DFT-LDA run on MnY6As2 in P-62m, (10-10) slab, film thickness 20.2 Å finished: calculated bandgap energy = 0.00 eV
DFT (r2SCAN) run on ZnBeSi2P4 in I-4, Bi at the Zn position, 1 of 5 replaced finished: a-axis length = 5.283 angstrom, lattice parameter c = 10.42 angstrom, average distance from the dopant site to its 4 nearest neighbors = 2.697 angstrom, relative variation of the volume per atom = 2.404 %